1. polar o-phase (Pca21) ZrO2 (111) film with 6 layers of metal ions and vacuum on both sides, Ps ∥ c, OH⁻-covered positive face and H⁺-covered negative face (1 each), 1 Sr on Zr and 1 V_O per 46 Å² cell, dopants in the surface cation layer under the OH⁻: one-shot HSE06 on r2SCAN+rVV10 orbitals and geometries (remark: the same calculation in r2SCAN+rVV10 missed its lab check; includes a lasting rearrangement of the host; the doped film is only metastable with the dopants in the middle) segregation energy from the film's middle (negative if favorable) -2.828 eV per Sr